Computed values

* trigonal MgZn3Te4 in #156: optB88-vdW mean atomic volume 31 A^3/atom